Task: estimate the DFT (PBEsol) result for neutral C at an interstitial site in Fe13Si3 (Pm-3m, No. 221) (Fe-rich environment, 32 atoms per supercell).
Answer: E_form 0.92 eV

Task: estimate the hybrid DFT (HSE06) result for Sr2Ru3O8 (C2/m, No. 12).
Answer: net magnetic moment μ 0.46 μB/atom

Q: What does hybrid DFT (HSE06) give for the (110) face of AuZnGe (F-43m, No. 216) (8.6 Å thick) (remark: doubtful: it includes the strain energy of another functional's geometry)?
A: The surface energy σ is 0.83 J/m2.

Task: estimate the PET-MAD-S 1.6 (machine-learned potential) result for ordered Mg0.2Cd0.8Se0.4Te0.6 (R3m, No. 160).
Answer: shear modulus (VRH average) 13.88 GPa, Hill Young's modulus EH 37.34 GPa, elastic stiffness c11 63.16 GPa, elastic stiffness c12 30.18 GPa, elastic stiffness c13 27.02 GPa and elastic stiffness c33 67.41 GPa

Task: estimate the DFT (r2SCAN) result for a free-standing 2D crystal of ordered ReS0.5Se0.5Te (P-1, No. 2) (2 layers thick).
Answer: electron effective mass 1.53 mₑ

Q: What does hybrid DFT (HSE06) give for a neutral As vacancy (site 2 of 2) in Sr3Ga2As4 (C2/c, No. 15) (36-atom cell, μi = μi(pure element)) (remark: doubtful: it includes the strain energy of another functional's geometry)?
A: The E_form is 2.65 eV.

Task: estimate the DFT (PBEsol) result for a neutral Mg-on-Sr antisite defect (site 3 of 5) in Sr14CaMg (P4/mmm, No. 123) (32-atom cell, μi = μi(pure element)).
Answer: E_form 0.12 eV

Task: estimate the DFT (r2SCAN) result for the (110) face of Mg3Zn2In (P4/mmm, No. 123) (9.2 Å thick).
Answer: computed bandgap energy 0.00 eV